At the GGA-PBEsol level, Mg₅Cd₂O₇ (space group No. 12) (-3% (001) biaxial strain, out-of-plane dimension fixed) shows an average nearest-neighbor distance of 2.052 Å, a min. Mg–1NN distance of 1.999 Å and a longest center-to-vertex distance in the Mg coordination polyhedron of 2.221 Å.